formula; system; functional; remark; result
surface step SiH4* + F* → SiH3* + HF* on the Si-terminated Mo3Si(110) surface carrying 17.7 preadsorbed F per nm²; 1.35 nm² cell; harmonic transition-state theory on optB88-vdW//rev-vdW-DF2; "the same calculation in rev-vdW-DF2 missed its lab check on clean surfaces' barriers; the surface itself rearranges; it may split as it lands; the layer rearranges into a higher form than its reference, and a lower one may exist; only an estimate, as no saddle converged"; "base-10 logarithm of the per-site forward rate constant in s⁻¹ at 200 °C and unit coverages -16.8; base-10 logarithm of the per-site forward rate constant in s⁻¹ at 300 °C and unit coverages -11.8; base-10 logarithm of the per-site forward rate constant in s⁻¹ at 400 °C and unit coverages -8.2"
decomposition Al(C2H5)3Cl* → Al(C2H5)2Cl* + C2H5* on CuAl(001) in its η2 phase (Al/Cu-terminated, axes b < c < a); -; harmonic transition-state theory on RPBE//rev-vdW-DF2; -; "lg(k_fwd/s⁻¹) at 200 °C 6.1; lg(k_fwd/s⁻¹) at 300 °C 7.1; lg(k_fwd/s⁻¹) at 400 °C 7.9; log10 of the reverse rate constant in s⁻¹ at 300 °C, per site at unit coverages 0.8"
the reaction Ti(cyclo[CCHCHCHCH])(N(CH3)2)3* → Ti(N(CH3)2)3* + cyclo[CCHCHCHCH]* on Si/Ti-terminated C54-TiSi2(131) (axes a < b < c); -; harmonic transition-state theory on optB88-vdW//rev-vdW-DF2; "the same calculation in rev-vdW-DF2 missed its lab check on barriers; an adsorbate's ring lies on the surface, and has nearly left its metal; the barrier may be too low, as DFT didn't follow the whole path"; "lg(k_fwd/s⁻¹) at 200 °C 8.1; lg(k_fwd/s⁻¹) at 300 °C 9.1; lg(k_fwd/s⁻¹) at 400 °C 9.8"
cyclo[CCHCHCHCH]* + O* → cyclo[CCCHCHCH]* + OH* on Rh(100); -; harmonic transition-state theory on RPBE//rev-vdW-DF2; -; "base-10 logarithm of the per-site forward rate constant in s⁻¹ at 200 °C and unit coverages 1.0; base-10 logarithm of the per-site forward rate constant in s⁻¹ at 300 °C and unit coverages 3.0; base-10 logarithm of the per-site forward rate constant in s⁻¹ at 400 °C and unit coverages 4.4; log10 of the reverse rate constant in s⁻¹ at 300 °C, per site at unit coverages 2.8"
reaction AlI3* → AlI2* + I* on Al-terminated Al3Ta(110) precovered with 8.6 CH3O per nm²; 1.4 nm² cell; harmonic transition-state theory on optB88-vdW//rev-vdW-DF2; "the same calculation in rev-vdW-DF2 missed its lab check on clean surfaces' barriers; an adsorbed state may be short-lived; the layer has a lower arrangement that the search missed; the surface itself rearranges; only an estimate, as no saddle converged; may be too fast, as any rise to the separated fragments isn't counted"; "lg(k_fwd/s⁻¹) at 200 °C 5.9; lg(k_fwd/s⁻¹) at 300 °C 7.1; lg(k_fwd/s⁻¹) at 400 °C 7.9"
reaction N2H4* → 2 NH2* on Ru(10-15) precovered with 1.2 dmpd per nm²; 1.69 nm² cell, dmpd: 2,4-dimethylpentadienyl; harmonic transition-state theory on rev-vdW-DF2; this method missed its lab check on clean surfaces' barriers; "lg(k_fwd/s⁻¹) at 200 °C 10.3; lg(k_fwd/s⁻¹) at 300 °C 10.9; lg(k_fwd/s⁻¹) at 400 °C 11.3; log10 of the reverse rate constant in s⁻¹ at 300 °C, per site at unit coverages -11.6"
the reaction MoCl4* → MoCl3* + Cl* on Mo(321) precovered with 7.2 Cl per nm²; 1.11 nm² cell; harmonic transition-state theory on rev-vdW-DF2; "this method missed its lab check on clean surfaces' barriers; the layer rearranges into a higher form than its reference, and a lower one may exist; an adsorbed state may be short-lived; it may split as it lands; the saddle has no imaginary mode on a rigid slab; the saddle is mainly another motion than the bond's breaking; may be too fast, as any rise to the separated fragments isn't counted"; "lg(k_fwd/s⁻¹) at 200 °C 12.2; lg(k_fwd/s⁻¹) at 300 °C 12.2; lg(k_fwd/s⁻¹) at 400 °C 12.2"
reaction Hf(MeCp)2* → Hf(MeCp)* + (MeCp)* on Hf/N-terminated HfN(100); -; harmonic transition-state theory on RPBE//rev-vdW-DF2; only an estimate, as no saddle converged; "lg(k_fwd/s⁻¹) at 200 °C 6.3; lg(k_fwd/s⁻¹) at 300 °C 7.6; lg(k_fwd/s⁻¹) at 400 °C 8.4; log10 of the reverse rate constant in s⁻¹ at 300 °C, per site at unit coverages 5.0"
the reaction SiH2I2* → SiH2I* + I* on Si-terminated PtSi(011) (axes b < a < c) precovered with 6.3 I per nm²; 1.58 nm² cell; harmonic transition-state theory on RPBE//rev-vdW-DF2; "the surface itself rearranges; the barrier may be too high, as the path starts above the reactants' lowest state; the layer rearranges into a higher form than its reference, and a lower one may exist; the reactant is unbound in this method, so this means little"; "lg(k_fwd/s⁻¹) at 200 °C -17.1; lg(k_fwd/s⁻¹) at 300 °C -12.0; lg(k_fwd/s⁻¹) at 400 °C -8.5"
*NH2 → *NH + *H on the Si/Ti-terminated Ti5Si3(0001) facet; -; harmonic transition-state theory on rev-vdW-DF2; "this method missed its lab check on barriers; the program warned about an electronic state"; "lg(k_fwd/s⁻¹) at 200 °C 9.9; lg(k_fwd/s⁻¹) at 300 °C 10.4; lg(k_fwd/s⁻¹) at 400 °C 10.8; log10 of the reverse rate constant in s⁻¹ at 300 °C, per site at unit coverages -6.2"
reaction Co(acac)2* → Co(CH3C(O)CHC(CH2)O)(acac)* + H* on Si-terminated CoSi2(111) precovered with 4.7 I per nm²; 1.49 nm² cell, acac: acetylacetonate; harmonic transition-state theory on r2SCAN+rVV10//rev-vdW-DF2; "the same calculation in rev-vdW-DF2 missed its lab check on clean surfaces' barriers; the layer rearranges into a higher form than its reference, and a lower one may exist; may be too fast, as any rise to the separated fragments isn't counted; may be bound too weakly, as this method favours another spin"; "lg(k_fwd/s⁻¹) at 200 °C 4.2; lg(k_fwd/s⁻¹) at 300 °C 5.4; lg(k_fwd/s⁻¹) at 400 °C 6.2; log10 of the reactive sticking coefficient at 300 °C, neglecting site blocking by the layer -6.1"
SiH3CH3(ads) → SiH2CH3(ads) + H(ads) on WSi2(112) (tetragonal, Si termination, F precoverage 16.9 nm⁻²); 1.24 nm² cell; harmonic transition-state theory on r2SCAN+rVV10//rev-vdW-DF2; "the same calculation in rev-vdW-DF2 missed its lab check on clean surfaces' barriers; the surface itself rearranges; the layer rearranges into a lower form than its reference; the layer has a lower arrangement that the search missed; counts from the reactant's rearranged layer; the top may be too high, as its layer is in a higher form than the reactant's; may include a further rebuilding of the surface"; "lg(k_fwd/s⁻¹) at 200 °C -6.8; lg(k_fwd/s⁻¹) at 300 °C -3.7; lg(k_fwd/s⁻¹) at 400 °C -1.4"
reaction cyclo[C(CH3)(Si)CHCHCHCH]* → (MeCp)* + Si* on Si-terminated HfSi(210) (axes b < c < a); -; harmonic transition-state theory on r2SCAN+rVV10//rev-vdW-DF2; "the same calculation in rev-vdW-DF2 missed its lab check on barriers; the barrier may be too low, as DFT didn't follow the whole path"; "lg(k_fwd/s⁻¹) at 200 °C 10.2; lg(k_fwd/s⁻¹) at 300 °C 10.7; lg(k_fwd/s⁻¹) at 400 °C 11.1; log10 of the reverse rate constant in s⁻¹ at 300 °C, per site at unit coverages 2.3"
SiHCl* dissociation to SiH* and Cl* on NiSi(010) with mixed Ni/Si termination (indexed with b < a < c); -; harmonic transition-state theory on rev-vdW-DF2; "this method missed its lab check on barriers; the saddle is mainly another motion than the bond's breaking"; "lg(k_fwd/s⁻¹) at 200 °C 8.2; lg(k_fwd/s⁻¹) at 300 °C 9.0; lg(k_fwd/s⁻¹) at 400 °C 9.6; log10 of the reverse rate constant in s⁻¹ at 300 °C, per site at unit coverages 7.2"
elementary step BH2OC(CH3)(CHC(CH3)(O))* → BHOC(CH3)(CHC(CH3)(O))* + H* over the Ni(111) slab; -; harmonic transition-state theory on rev-vdW-DF2; "this method missed its lab check on barriers; a lower, chelated state may have been missed"; "lg(k_fwd/s⁻¹) at 200 °C 13.0; lg(k_fwd/s⁻¹) at 300 °C 13.1; lg(k_fwd/s⁻¹) at 400 °C 13.1"
loss of one H atom from adsorbed AlH2Cl to the surface, forming AlHCl* and H*, on Al-terminated NiAl(100); -; harmonic transition-state theory on optB88-vdW//rev-vdW-DF2; the same calculation in rev-vdW-DF2 missed its lab check on barriers; "lg(k_fwd/s⁻¹) at 200 °C 9.4; lg(k_fwd/s⁻¹) at 300 °C 10.1; lg(k_fwd/s⁻¹) at 400 °C 10.6; log10 of the reverse rate constant in s⁻¹ at 300 °C, per site at unit coverages 8.1; log10 of the probability of reaction per surface impingement from the gas at 300 °C 0.0"